Calculated properties

Q: What does DFT-r2SCAN give for ZnAgMn in P4/nmm, tetragonal?
A: The lattice constant a is 2.807 Å, the unit-cell parameter c is 10.44 Å, the mass density is 9.214 g/cc, the mean nearest-neighbor separation is 2.543 Å and the minimum distance between any two atoms is 2.283 Å.

Task: estimate the DFT-r2SCAN result for Cs2PoAt6 in Fm-3m, cubic.
Answer: lattice constant a 12.27 Å

Q: What does DFT-r2SCAN give for I substituting for Te in K2RbTeH in P4/mmm, tetragonal (1/8 substitution)?
A: The lattice constant a is 5.428 Å, the unit-cell parameter c is 5.567 Å, the ⟨d_NN⟩ (dopant site, 12-fold coordination) is 4.000 Å and the change in average atomic volume is 1.938 %.

Q: What does DFT-r2SCAN give for In substituting for Mg in Cu2Mg2Sr3As4 in P-3m1, trigonal (1/8 substitution)?
A: The lattice constant a is 4.317 Å, the unit-cell parameter c is 16.04 Å, the ⟨d_NN⟩ (dopant site, 4-fold coordination) is 2.691 Å and the change in average atomic volume is 0.381 %.

Task: estimate the DFT-r2SCAN result for Ni substituting for Cu in TaPtCu4 in F-43m (1 in 16).
Answer: lattice constant a 6.733 Å, ⟨d_NN⟩ (dopant site, 6-fold coordination) 2.383 Å and change in average atomic volume -0.305 %

Q: What does DFT-r2SCAN give for AuPd4Pt3 in C2/m, monoclinic?
A: The lattice constant a is 8.825 Å, the b-axis lattice constant is 3.935 Å and the unit-cell parameter c is 7.903 Å.

Task: estimate the DFT-r2SCAN result for I substituting for Te in BiLaTe in P4/nmm, tetragonal (1/8 substitution).
Answer: lattice constant a 4.519 Å, unit-cell parameter c 9.749 Å, ⟨d_NN⟩ (dopant site, 5-fold coordination) 3.396 Å and change in average atomic volume 0.429 %

Task: estimate the DFT-r2SCAN result for Ni4Y2Ge3Si in P-4m2, tetragonal.
Answer: lattice constant a 4.011 Å and unit-cell parameter c 9.610 Å

Task: estimate the DFT-r2SCAN result for Sr2Pd4Zn3Al in P-4m2.
Answer: lattice constant a 4.310 Å and unit-cell parameter c 10.57 Å

Q: What does DFT-r2SCAN give for Co substituting for Pd in Ni7Pd2Fe2Mn in P-4m2, tetragonal (1/8 substitution)?
A: The lattice constant a is 3.606 Å, the unit-cell parameter c is 10.81 Å, the ⟨d_NN⟩ (dopant site, 12-fold coordination) is 2.526 Å and the change in average atomic volume is -0.827 %.

Q: What does DFT-r2SCAN give for Co substituting for Fe in FeF3 in I4_1/amd, tetragonal (1/8 substitution)?
A: The lattice constant a is 7.303 Å, the unit-cell parameter c is 10.29 Å, the ⟨d_NN⟩ (dopant site, 6-fold coordination) is 1.914 Å and the change in average atomic volume is -0.754 %.

Task: estimate the DFT-r2SCAN result for W4NbTa3 in Pmmm, orthorhombic.
Answer: lattice constant a 3.226 Å, b-axis lattice constant 4.565 Å and unit-cell parameter c 9.127 Å

Q: What does DFT-r2SCAN give for SnTi8 in I4/mmm, tetragonal?
A: The lattice constant a is 8.948 Å and the unit-cell parameter c is 3.969 Å.

Task: estimate the DFT-r2SCAN result for Si substituting for As (next to 3 Al and 1 In) in In2Al2P3As in R3m (1 in 6).
Answer: lattice constant a 4.047 Å, unit-cell parameter c 79.99 Å, ⟨d_NN⟩ (dopant site, 4-fold coordination) 2.471 Å and change in average atomic volume -0.017 %

Task: estimate the DFT-r2SCAN result for Cu substituting for Mo in Mo2C in P-31m (1 in 18).
Answer: lattice constant a 5.201 Å, unit-cell parameter c 4.754 Å, ⟨d_NN⟩ (dopant site, 3-fold coordination) 2.095 Å and change in average atomic volume -0.564 %

Task: estimate the DFT-PBEsol result for Bi substituting for S (next to 3 Cr and 1 Ni) in GaNiCr4S8 in I-4m2, tetragonal (1/16 substitution).
Answer: lattice constant a 6.921 Å, unit-cell parameter c 9.810 Å, ⟨d_NN⟩ (dopant site, 4-fold coordination) 2.608 Å and change in average atomic volume 2.241 %

Task: estimate the DFT-r2SCAN result for Ag substituting for Pt in PtFe2 in Fd-3m, cubic (1/8 substitution).
Answer: lattice constant a 6.795 Å, ⟨d_NN⟩ (dopant site, 16-fold coordination) 2.854 Å and change in average atomic volume 0.765 %

Task: estimate the DFT-r2SCAN result for Hf substituting for Sc in NbSc2Si2 in P4/mbm, tetragonal (1/12 substitution).
Answer: lattice constant a 6.887 Å, unit-cell parameter c 3.770 Å, ⟨d_NN⟩ (dopant site, 6-fold coordination) 2.780 Å and change in average atomic volume -0.378 %

Task: estimate the DFT-HSE06 result for Pt substituting for In in wolframite TaInO4 in P2/c, monoclinic (Pt doping level: 12.5%).
Answer: lattice constant a 4.820 Å, b-axis lattice constant 5.803 Å, unit-cell parameter c 5.155 Å, ⟨d_NN⟩ (dopant site, 6-fold coordination) 2.117 Å and change in average atomic volume -0.419 %

Task: estimate the DFT-r2SCAN result for Pb substituting for Sc (site 1 of 3) in Sc3MnS6 in R3 (1 in 9).
Answer: lattice constant a 6.419 Å, unit-cell parameter c 17.41 Å, ⟨d_NN⟩ (dopant site, 6-fold coordination) 2.863 Å and change in average atomic volume 1.686 %

Task: estimate the DFT-r2SCAN result for La2S2Po in P-3m1, trigonal.
Answer: lattice constant a 4.761 Å and unit-cell parameter c 7.975 Å

Task: estimate the DFT-r2SCAN result for I substituting for Se (site 2 of 2) in GaY8Se4S3 in R-3m, rhombohedral (I doping level: 6.25%).
Answer: lattice constant a 8.028 Å, unit-cell parameter c 20.13 Å, ⟨d_NN⟩ (dopant site, 6-fold coordination) 3.106 Å and change in average atomic volume 0.878 %

Task: estimate the DFT-r2SCAN result for Mn substituting for Co in AlCo2Si2 in P-3m1, trigonal (1/12 substitution).
Answer: lattice constant a 3.898 Å, unit-cell parameter c 4.598 Å, ⟨d_NN⟩ (dopant site, 11-fold coordination) 2.457 Å and change in average atomic volume 0.592 %

Task: estimate the DFT-PBEsol result for Zn substituting for Co (next to 4 Co and 4 Ir) in IrCo2Ga in F-43m (1 in 16).
Answer: lattice constant a 5.813 Å, ⟨d_NN⟩ (dopant site, 8-fold coordination) 2.548 Å and change in average atomic volume 0.399 %